## glassy In2O3, In atom (bonded to 6 O; 2.83 Å from the defect) at interstitial H (charge -1; as a hydroxyl; nearest metals In at 2.6 Å, In at 2.7 Å, In at 2.8 Å, In at 2.8 Å and In at 2.9 Å)
LAK on r²SCAN geometries results
remark: such values missed their lab check, which had only other elements; a learned potential made the glass; metals trap two of the electrons, and in HSE06 such forms are almost never as stable as charge +1; includes a lasting rearrangement of the glass
¹¹⁵In C_Q: -278 MHz

## polar orthorhombic (Pca21) HfO2 with La on 6.25% of the cation sites and compensating vacancies on 1.56% of the O sites, uniform switching with polar-spacer interchange, (001) film, ε_biax = -3%, one quasirandom Hf30La2O63 cell
PBEsol results
remark: the same calculation in r2SCAN+rVV10 missed its lab check; real films switch at far lower fields
ideal coercive field from the steepest point of the switching energy profile, forward: 13.3 MV/cm
ideal coercive field from the steepest point of the switching energy profile, backward: 7.0 MV/cm